Calculated properties

1. HfO2 [Pca21], vacancy of Hf next to a vacancy of O, charge -1, spin 1/2, on the O site with 3 Hf at a mean 2.10 Å, about C1 symmetry, nucleus: Hf with 7 O at 2.03 to 2.25 Å, 2.08 Å from the atom with the most spin: r²SCAN on HSE06 geometries (remark: this charge is never the stable one; the electron may be partly the host's own; the isotropic part lacks core polarization) isotropic ¹⁷⁷Hf hyperfine coupling a -21.3 MHz, axial ¹⁷⁷Hf hyperfine coupling b (A∥ = a + 2b) 0.52 MHz